- Mg3ZnO4 [P4/nmm], (100) surface, 7.5 Å film: DFT (PBEsol) electron affinity 3.34 eV
- K2TlVSe4(100) surface [I-42m], 7.8 Å thick film: revTPSS electron affinity 4.00 eV
- RbLi2AcBi2 [P-3m1], (11-20) surface, 4.9 Å film: HSE06 hybrid DFT electron affinity 2.33 eV
- AlOCl (aluminium oxychloride) [Pca21], sheet, 1 monolayer: r2SCAN+rVV10 electron affinity 3.42 eV
- ordered Hg0.25Zn0.75S(11-20) surface [P3m1], 9.6 Å thick film: HISS electron affinity 3.73 eV
- Y2PdAs2(11-20) surface [P63mc], 4.2 Å thick film: rMS-RPBEl electron affinity 3.35 eV
- Sc2Zr2O7(010) surface [C2/m], 8.9 Å thick film: rSCAN electron affinity 2.81 eV
- α-V2O5 [Pmmn], (100) surface, 7.1 Å film: r2SCAN+D3(BJ)-ATM electron affinity 5.70 eV [expt.: V2O5 (Pmmn): electron affinity 6.46 eV]